Simulation summary

O adatom on Rh(211) precovered with 16.9 O atoms per nm², slab area 1.07 × 10⁻¹⁴ cm² per cell by RPBE//rev-vdW-DF2 (remark: the same calculation in rev-vdW-DF2 missed its lab check on clean surfaces; the surface itself rearranges; an adsorbed state may be short-lived; the layer has a lower arrangement that the search missed; may include a further rebuilding of the surface; the layer is metastable) => formation energy (against H2O(g) and H2(g)) 2.01 eV, change in adsorption energy from the clean surface (positive if weaker) 1.64 eV
clean Pt(111) surface, reaction MoCp2H2 → MoH2(C5H5)* + C5H5* (MoCp2H2 = bis(cyclopentadienyl)dihydridomolybdenum), 1.07 nm² of surface per supercell by rev-vdW-DF2//r2SCAN+rVV10 (remark: r2SCAN+rVV10 missed its lab check on barriers; a higher saddle may lie on the way; its electronic state is in doubt; the adsorbed molecule has a nearly broken bond; the path was followed in a higher electronic state) => activation barrier (from the adsorbed state) 0.38 eV
Mo(110), with half a layer of O in threefold hollows (2×1), one impact of a neutral 25 eV Ar atom, normal incidence, impact parameters 0.72 Å to O (1.1 Å above the surface) and 0.97 Å to Mo (0.1 Å below), slab at 0 K, depth measured from the topmost host atom, positive inward by r2SCAN molecular dynamics (remark: one trajectory, not a mean) => kinetic energy of the projectile (at 1.2 fs) 25.01 eV, kinetic energy of the projectile (at 7.1 fs) 24.84 eV, kinetic energy of the projectile (at 13.1 fs) 23.32 eV, kinetic energy of the projectile (at 19.5 fs) 16.58 eV, kinetic energy of the projectile (at 29.1 fs) 7.02 eV, kinetic energy of the projectile (at 36.9 fs) 1.66 eV
gas-phase dissociative ionization e⁻ + c-C3H6 → C3H5⁺ (SMILES [CH]1CC1) (rearranged) + H + 2 e⁻, parent molecule: cyclopropane by ωB97M-V//ωB97X-D3(BJ) => thermochemical threshold energy at 0 K 11.40 eV
bond scission of adsorbed CH3C(CH3)CH3 that gives CH3C(CH2)CH3* and H* on ruthenium (0001) by harmonic transition-state theory on optB88-vdW//rev-vdW-DF2 (remark: the same calculation in rev-vdW-DF2 missed its lab check on barriers; the saddle is mainly another motion than the bond's breaking) => log10 of the forward rate constant in s⁻¹ (200 °C) 8.9, log10 of the forward rate constant in s⁻¹ (300 °C) 9.6, log10 of the forward rate constant in s⁻¹ (400 °C) 10.1, log10 of the backward rate constant in s⁻¹ (300 °C, per site at unit coverages) 3.5
reaction SiF2(OH)2(g) → SiF(OH)2(g) + F(g) by CCSD(T)//ωB97X-D3(BJ) (remark: not checked against measurements) => bond dissociation energy at 0 K 7.11 eV
gaseous SiMe3(Me-amd), name: (N,N'-dimethylacetamidinato)trimethylsilane by r2SCAN-D4//ωB97X-D3(BJ) (remark: not checked against measurements) => vertical ionization energy 7.51 eV, adiabatic ionization energy 7.19 eV
PtCl(ad) → Pt(ad) + Cl(ad) on PtSi(011) (Si termination, b < a < c) by optB88-vdW//rev-vdW-DF2 (remark: the same calculation in rev-vdW-DF2 missed its lab check; an earlier saddle may be higher) => activation barrier from the adsorbed reactant 0.32 eV
amorphous Al2O3 with 7.2 OH per nm², Mo(CO)6 adsorbed on a full inhibitor layer of methanethiol (bound by MeSH + OH* → CH3S* + H2O; 4.5 per nm²), less one molecule per cell,, 1.11 nm² cell by transition-state theory on optB88-vdW//r2SCAN+rVV10 (remark: not checked against measurements; one patch of a glass that a learned potential made; the slab has a lower form; with estimated vibrations) => Arrhenius activation energy of molecular desorption (250 °C) 0.73 eV, log10 of the rate constant of molecular desorption in s⁻¹ (150 °C) 7.7, log10 of the rate constant of molecular desorption in s⁻¹ (250 °C) 9.4, log10 of the rate constant of molecular desorption in s⁻¹ (350 °C) 10.5
V_O defect in amorphous Ga-Zn oxide, Ga/Zn = 2/1, 168-atom model no. 1 by HSE06 + transition-state theory with r2SCAN prefactors (remark: a learned potential made the glass; not checked against measurements) => activation energy of the defect's diffusivity (charge +2, 100 to 400 °C) 2.02 eV, log10 of the diffusivity's Arrhenius prefactor in cm²/s (charge +2, 100 to 400 °C) -1.3
YRh2Si2 (space group I4/mmm, #139), (001) surface orientation, [100] transport direction, no grain boundaries, purely diffuse surface scattering by r2SCAN + a Boltzmann size-effect model (remark: not checked against measurements; its bulk resistivity comes from a calculation that missed its lab check) => square-wire resistivity at 295 K (5 nm wide) 70.5 μΩ cm, square-wire resistivity at 295 K (10 nm wide) 48.4 μΩ cm, square-wire resistivity at 295 K (20 nm wide) 36.7 μΩ cm
a-SiO2 with an OH site density of 4.1 sites/nm², reaction O-H* + Hf(OiPr)4 → O-Hf(OiPr)3* + iPrOH (Hf(OiPr)4 = tetraisopropoxohafnium) at a full inhibitor layer of bis(dimethylamino)dimethylsilane (bound by SiMe2(NMe2)2 + H* → SiC4H12N* + C2H7N; 2.1 per nm²), less one molecule per cell,, 1.45 nm² of surface per supercell by ωB97M-V//r2SCAN+rVV10 (remark: not checked against measurements; an unconfirmed saddle; crowded by its periodic images; one patch of a glass that a learned potential made; the reference layer relaxed to a lower form; the slab has a lower form) => activation barrier (from the adsorbed state) 0.18 eV